Calculations on a substitutional ruthenium impurity at the hafnium site in monoclinic HfO2 [P21/c] (total spin moment of 1 μB in the -1 charge state and 0 μB in the -2 charge state) with DFT (r2SCAN) (remark: the host also self-traps holes; from an extrapolated curve; such barriers missed their lab check, and real ones can be far lower) yield a classical activation energy for hole capture at charge -2, from the CC diagram of 1.87 eV.